First-principles data

HSE06 hybrid DFT predicts that Sr2CaRuO6 in I4/m (-1.6% biaxial strain in the (001) plane) has a cell volume per atom of 13.2 Å3/atom.